DFT results

crystal & system & functional & remark & result \\
\hline
SiO$_2$ (amorphous, surface OH: 4.1 nm⁻²) & band of the antisymmetric deformation of CH3 bonded to C (2 modes per cell) at the reacting site after the step O-H* + Si(nPr)Cl3 → O-Si(nPr)Cl2* + HCl, 1.5 nm² supercell & PBEsol & not checked against measurements; one small patch, and a learned potential made the glass; the product may have lower forms; rough, from few k-points & infrared intensity (per cell, summed over both in-plane directions) 12 km/mol \\
β-Si$_3$N$_4$(0001) functionalized with NH$_2$ at 6.0/nm² and NH at 6.0/nm² & band of the symmetric N-H stretch of weakly hydrogen-bonded NH2 bonded to Si (2 modes per cell) at the reacting site before the step N-H* + SiMe2(NMe2)2 → N-SiMe(NMe2)2* + CH4, 1.5 nm² supercell & PBEsol & not checked against measurements; rough, from few k-points & infrared intensity (per cell, summed over both in-plane directions) 490 km/mol \\
otherwise hydrogen-terminated Ge(110) surface & band of the umbrella of CH3 bonded to Si (one mode per cell) at the reacting site after the step SiH3CH3(g) → SiH2CH3* + H* (at two bonded surface atoms (bare Ge and bare Ge)), 1.4 nm² supercell & PBEsol & not checked against measurements; the product may have lower forms & infrared intensity (per cell, field normal to the surface) 3.6 km/mol \\
hydroxylated monoclinic HfO2(-111), with 2.3 terminal OH and 2.3 bridging OH per nm² & band of the wag of CH2 bonded to C and Zn (mixed with the rock of CH3 bonded to C; one mode per cell) at the reacting site after the step O-H* + ZnEt2 → O-ZnEt* + C2H6, 1.3 nm² cell & PBEsol & not checked against measurements; the product may have lower forms & infrared intensity (per cell, field normal to the surface) 1.8 km/mol \\
2×1-reconstructed (100) face of silicon with one hydrogen atom chemisorbed on every dimer atom & band of the antisymmetric Si-Cl stretch of Cl bonded to Si (2 modes per cell) at the reacting site after the step Si-H* + SiCl4 → Si-SiCl3* + HCl, 1.2 nm² supercell & rev-vdW-DF2 & not checked against measurements; the product may have lower forms & infrared intensity (per cell, field normal to the surface) 17 km/mol \\
hydroxylated α-Al$_2$O$_3$(0001) surface with 15.3 bridging OH groups per nm² & band of the bend of OH bonded to two Al (the 2nd highest in wavenumber of 3 such; 2 modes per cell) at the reacting site after the step O-H* + SiMe3(NMe2) → O-SiMe3* + HNMe2, 1.4 nm² supercell & rev-vdW-DF2 & not checked against measurements; the product may have lower forms; less sure, as it couples to atoms that were held & infrared intensity (per cell, field normal to the surface) 1.8 km/mol \\
AlN(10$\bar{1}$0) with 1 ML NH$_2$ atop surface Al and 1 ML H atop surface N (one per site) & band of the bend of NH bonded to three Al (12 modes per cell), 0.9 nm² supercell & r2SCAN+rVV10 & not checked against measurements & infrared intensity (per cell, field normal to the surface) 7.4 km/mol \\